harmonic transition-state theory on optB88-vdW//rev-vdW-DF2 predicts that the reaction SiF2I2* → SiFI2* + F* on Si-terminated tetragonal MoSi2(112) (remark: the same calculation in rev-vdW-DF2 missed its lab check on barriers) has a log10 of the forward rate constant in s⁻¹ at 200 °C of 4.7, a log10 of the forward rate constant in s⁻¹ at 300 °C of 6.1, a log10 of the forward rate constant in s⁻¹ at 400 °C of 7.2, a 300 °C reverse rate constant per site at unit coverages, log10(k/s⁻¹) of -4.6 and a log10 of the reaction probability per gas-surface collision at 300 °C of -5.5. harmonic transition-state theory on RPBE//rev-vdW-DF2 gives SiHCl* → SiH* + Cl* on Co(0001) a log10 of the forward rate constant in s⁻¹ at 200 °C of 10.9, a log10 of the forward rate constant in s⁻¹ at 300 °C of 11.2, a log10 of the forward rate constant in s⁻¹ at 400 °C of 11.4 and a 300 °C reverse rate constant per site at unit coverages, log10(k/s⁻¹) of 8.4. harmonic transition-state theory on optB88-vdW//rev-vdW-DF2 gives Ru(C2H5)Cl(CO)3* → Ru(C2H4)Cl(CO)3* + H* on the Al-terminated RuAl(100) surface (remark: the same calculation in rev-vdW-DF2 missed its lab check on barriers) a log10 of the forward rate constant in s⁻¹ at 200 °C of -3.2, a log10 of the forward rate constant in s⁻¹ at 300 °C of -0.5, a log10 of the forward rate constant in s⁻¹ at 400 °C of 1.5 and a 300 °C reverse rate constant per site at unit coverages, log10(k/s⁻¹) of 1.9. harmonic transition-state theory on optB88-vdW//rev-vdW-DF2 gives the reaction MoO(OH)* → MoO* + OH* on Mo(321) (remark: the same calculation in rev-vdW-DF2 missed its lab check on barriers) a log10 of the forward rate constant in s⁻¹ at 200 °C of 7.0, a log10 of the forward rate constant in s⁻¹ at 300 °C of 8.0, a log10 of the forward rate constant in s⁻¹ at 400 °C of 8.7 and a 300 °C reverse rate constant per site at unit coverages, log10(k/s⁻¹) of 3.6. harmonic transition-state theory on RPBE//rev-vdW-DF2 gives the reaction Ti(C6H6)(NH2)* → Ti(C6H6)* + NH2* on N/Ti-terminated TiN(100) a log10 of the forward rate constant in s⁻¹ at 200 °C of -1.6, a log10 of the forward rate constant in s⁻¹ at 300 °C of 0.9, a log10 of the forward rate constant in s⁻¹ at 400 °C of 2.7 and a 300 °C reverse rate constant per site at unit coverages, log10(k/s⁻¹) of 9.1. harmonic transition-state theory on rev-vdW-DF2 predicts that CH3C(O)CC(CH)O* + O* -> CH2C(O)CC(CH)O* + OH* on Ir (211) (remark: this method missed its lab check on barriers) has a base-10 logarithm of the per-site forward rate constant in s⁻¹ at 200 °C and unit coverages of 0.6, a base-10 logarithm of the per-site forward rate constant in s⁻¹ at 300 °C and unit coverages of 2.7, a base-10 logarithm of the per-site forward rate constant in s⁻¹ at 400 °C and unit coverages of 4.2 and a 300 °C reverse rate constant per site at unit coverages, log10(k/s⁻¹) of 1.8. harmonic transition-state theory on optB88-vdW//rev-vdW-DF2 predicts that the reaction Ti(N(CH3)2)2(C2H5)Cl* + H* → Ti(N(CH3)2)2Cl* + C2H6* on Al-terminated Al3Ti(110) (remark: the same calculation in rev-vdW-DF2 missed its lab check on barriers) has a base-10 logarithm of the per-site forward rate constant in s⁻¹ at 200 °C and unit coverages of 7.6, a base-10 logarithm of the per-site forward rate constant in s⁻¹ at 300 °C and unit coverages of 8.7, a base-10 logarithm of the per-site forward rate constant in s⁻¹ at 400 °C and unit coverages of 9.5 and a 300 °C reverse rate constant per site at unit coverages, log10(k/s⁻¹) of -1.5. harmonic transition-state theory on rev-vdW-DF2 predicts that the step SiCl2N(C(CH3)(NCH(CH3)2))(CH(CH3)2)(ad) → SiClN(C(CH3)(NCH(CH3)2))(CH(CH3)2)(ad) + Cl(ad) at the Ni-terminated (100) face of δ-phase Ni2Si (axis convention b < a < c) (remark: this method missed its lab check on barriers; the barrier may be too low, as DFT didn't follow the whole path) has a log10 of the forward rate constant in s⁻¹ at 200 °C of 10.7, a log10 of the forward rate constant in s⁻¹ at 300 °C of 11.1, a log10 of the forward rate constant in s⁻¹ at 400 °C of 11.4 and a 300 °C reverse rate constant per site at unit coverages, log10(k/s⁻¹) of 6.9. harmonic transition-state theory on optB88-vdW//rev-vdW-DF2 predicts that the reaction CH2CHCHCH2O* → CH2CHCHCHO* + H* on Ru(0001) (remark: the same calculation in rev-vdW-DF2 missed its lab check on barriers) has a log10 of the forward rate constant in s⁻¹ at 200 °C of 9.1, a log10 of the forward rate constant in s⁻¹ at 300 °C of 9.8, a log10 of the forward rate constant in s⁻¹ at 400 °C of 10.3 and a 300 °C reverse rate constant per site at unit coverages, log10(k/s⁻¹) of 5.0. harmonic transition-state theory on optB88-vdW//rev-vdW-DF2 predicts that CCHCHCHCCH2CH2CO* + O* -> CCHCHCHCCHCH2CO* + OH* on Rh (211) (remark: the same calculation in rev-vdW-DF2 missed its lab check on barriers) has a base-10 logarithm of the per-site forward rate constant in s⁻¹ at 200 °C and unit coverages of -1.0, a base-10 logarithm of the per-site forward rate constant in s⁻¹ at 300 °C and unit coverages of 1.3, a base-10 logarithm of the per-site forward rate constant in s⁻¹ at 400 °C and unit coverages of 2.9 and a 300 °C reverse rate constant per site at unit coverages, log10(k/s⁻¹) of -2.6. harmonic transition-state theory on r2SCAN+rVV10//rev-vdW-DF2 gives the reaction MoO2Br2* + SiH3* → MoO2Br* + SiH3Br* on the Si-terminated Mo3Si(110) surface (remark: the same calculation in rev-vdW-DF2 missed its lab check on barriers; close to its periodic image, so may depend on the cell's size; a lower path, on which other bonds change too, may exist) a base-10 logarithm of the per-site forward rate constant in s⁻¹ at 200 °C and unit coverages of 3.2, a base-10 logarithm of the per-site forward rate constant in s⁻¹ at 300 °C and unit coverages of 4.9, a base-10 logarithm of the per-site forward rate constant in s⁻¹ at 400 °C and unit coverages of 6.0 and a 300 °C reverse rate constant per site at unit coverages, log10(k/s⁻¹) of 6.0. harmonic transition-state theory on optB88-vdW//rev-vdW-DF2 gives Cl loss from adsorbed Mo(OH)Cl2 to give Mo(OH)Cl* and Cl* on β-Mo2N(001) with Mo/N termination (remark: the same calculation in rev-vdW-DF2 missed its lab check on barriers) a log10 of the forward rate constant in s⁻¹ at 200 °C of 12.3, a log10 of the forward rate constant in s⁻¹ at 300 °C of 12.4, a log10 of the forward rate constant in s⁻¹ at 400 °C of 12.4 and a 300 °C reverse rate constant per site at unit coverages, log10(k/s⁻¹) of 10.2. harmonic transition-state theory on r2SCAN+rVV10//rev-vdW-DF2 predicts that the reaction Al(Me-amd)* → Al* + Me-amd* on Ni(111) (Me-amd: N,N'-dimethylacetamidinate) (remark: the same calculation in rev-vdW-DF2 missed its lab check on barriers; DFT didn't follow the whole path) has a log10 of the forward rate constant in s⁻¹ at 200 °C of 0.6, a log10 of the forward rate constant in s⁻¹ at 300 °C of 2.3, a log10 of the forward rate constant in s⁻¹ at 400 °C of 3.6 and a 300 °C reverse rate constant per site at unit coverages, log10(k/s⁻¹) of 10.0. harmonic transition-state theory on r2SCAN+rVV10//rev-vdW-DF2 gives CH3N* → CH3* + N* on W(110) (remark: the same calculation in rev-vdW-DF2 missed its lab check on barriers) a log10 of the forward rate constant in s⁻¹ at 200 °C of -3.5, a log10 of the forward rate constant in s⁻¹ at 300 °C of -0.5, a log10 of the forward rate constant in s⁻¹ at 400 °C of 1.6 and a 300 °C reverse rate constant per site at unit coverages, log10(k/s⁻¹) of -7.8. harmonic transition-state theory on r2SCAN+rVV10//rev-vdW-DF2 predicts that the dissociation of adsorbed SiHBr into adsorbed SiBr and H on Si/Ti-terminated C54 TiSi2(131) (a < b < c setting) (remark: the same calculation in rev-vdW-DF2 missed its lab check on barriers; further bonds break past the saddle) has a log10 of the forward rate constant in s⁻¹ at 200 °C of 3.2, a log10 of the forward rate constant in s⁻¹ at 300 °C of 5.1 and a log10 of the forward rate constant in s⁻¹ at 400 °C of 6.4. harmonic transition-state theory on r2SCAN+rVV10//rev-vdW-DF2 gives the reaction H2O* + O* → 2 OH* on Al-terminated γ-TiAl(110) (remark: the same calculation in rev-vdW-DF2 missed its lab check on barriers; the slab's lower magnetic state isn't used) a base-10 logarithm of the per-site forward rate constant in s⁻¹ at 200 °C and unit coverages of 11.1, a base-10 logarithm of the per-site forward rate constant in s⁻¹ at 300 °C and unit coverages of 11.2, a base-10 logarithm of the per-site forward rate constant in s⁻¹ at 400 °C and unit coverages of 11.4 and a 300 °C reverse rate constant per site at unit coverages, log10(k/s⁻¹) of 13.1. harmonic transition-state theory on RPBE//rev-vdW-DF2 gives the bond-breaking step that turns adsorbed AlH3F into adsorbed AlH2F plus hydrogen adatom on Al/Ir-terminated IrAl(110) (remark: the barrier may be too low, as DFT didn't follow the whole path) a log10 of the forward rate constant in s⁻¹ at 200 °C of 11.7, a log10 of the forward rate constant in s⁻¹ at 300 °C of 12.0 and a log10 of the forward rate constant in s⁻¹ at 400 °C of 12.2. harmonic transition-state theory on RPBE//rev-vdW-DF2 gives the reaction Al(CH3)3* + ScI3* → Al(CH3)3I* + ScI2* on the Al/Sc-terminated Al3Sc(111) surface (remark: the saddle is only one stage's, and another may be higher; DFT didn't follow the whole path) a base-10 logarithm of the per-site forward rate constant in s⁻¹ at 200 °C and unit coverages of 5.0, a base-10 logarithm of the per-site forward rate constant in s⁻¹ at 300 °C and unit coverages of 6.6 and a base-10 logarithm of the per-site forward rate constant in s⁻¹ at 400 °C and unit coverages of 7.5. harmonic transition-state theory on rev-vdW-DF2 predicts that bond scission in Ta(NH2)Cl* to give TaCl* and NH2* on the N-terminated ε-TaN(10-11) slab (remark: this method missed its lab check on barriers) has a log10 of the forward rate constant in s⁻¹ at 200 °C of 5.7, a log10 of the forward rate constant in s⁻¹ at 300 °C of 7.0, a log10 of the forward rate constant in s⁻¹ at 400 °C of 7.9 and a 300 °C reverse rate constant per site at unit coverages, log10(k/s⁻¹) of 6.4. harmonic transition-state theory on optB88-vdW//rev-vdW-DF2 predicts that scission of surface-bound SiH2CH3 into surface-bound CH3 and SiH2 on the Co/Si termination of CoSi2(110) (remark: the same calculation in rev-vdW-DF2 missed its lab check on barriers) has a log10 of the forward rate constant in s⁻¹ at 200 °C of 0.2, a log10 of the forward rate constant in s⁻¹ at 300 °C of 2.4, a log10 of the forward rate constant in s⁻¹ at 400 °C of 3.9 and a 300 °C reverse rate constant per site at unit coverages, log10(k/s⁻¹) of 5.7. harmonic transition-state theory on rev-vdW-DF2 gives the reaction Cu(hfac)* → Cu* + hfac* on Al-terminated θ-CuAl2(001) (hfac: hexafluoroacetylacetonate) (remark: this method missed its lab check on barriers; the surface itself rearranges; an earlier saddle may be higher) a log10 of the forward rate constant in s⁻¹ at 200 °C of 8.9, a log10 of the forward rate constant in s⁻¹ at 300 °C of 9.4, a log10 of the forward rate constant in s⁻¹ at 400 °C of 9.8 and a 300 °C reverse rate constant per site at unit coverages, log10(k/s⁻¹) of 7.6. harmonic transition-state theory on optB88-vdW//rev-vdW-DF2 gives the reaction Nb(N(CH3)2)2* + H* → Nb(N(CH3)2)* + HN(CH3)2* on Si-terminated NbSi2(10-12) (remark: the same calculation in rev-vdW-DF2 missed its lab check on barriers) a base-10 logarithm of the per-site forward rate constant in s⁻¹ at 200 °C and unit coverages of 1.7, a base-10 logarithm of the per-site forward rate constant in s⁻¹ at 300 °C and unit coverages of 4.1, a base-10 logarithm of the per-site forward rate constant in s⁻¹ at 400 °C and unit coverages of 5.8 and a 300 °C reverse rate constant per site at unit coverages, log10(k/s⁻¹) of 7.1. harmonic transition-state theory on optB88-vdW//rev-vdW-DF2 predicts that the Si(CH3)2(CHCH2)* fragmentation step giving Si(CH3)2* + CH2CH* on an Cu(111) slab (remark: the same calculation in rev-vdW-DF2 missed its lab check on barriers) has a log10 of the forward rate constant in s⁻¹ at 200 °C of 3.3, a log10 of the forward rate constant in s⁻¹ at 300 °C of 5.1, a log10 of the forward rate constant in s⁻¹ at 400 °C of 6.3 and a 300 °C reverse rate constant per site at unit coverages, log10(k/s⁻¹) of 12.4. harmonic transition-state theory on optB88-vdW//rev-vdW-DF2 predicts that *Al(CH3)3 → *Al(CH3)2 + *CH3 on the Al-terminated (110) facet of Al3Ta (remark: the same calculation in rev-vdW-DF2 missed its lab check on barriers; the saddle is mainly another motion than the bond's breaking) has a log10 of the forward rate constant in s⁻¹ at 200 °C of 9.6, a log10 of the forward rate constant in s⁻¹ at 300 °C of 10.2, a log10 of the forward rate constant in s⁻¹ at 400 °C of 10.5, a 300 °C reverse rate constant per site at unit coverages, log10(k/s⁻¹) of 9.6 and a log10 of the reaction probability per gas-surface collision at 300 °C of 0.0.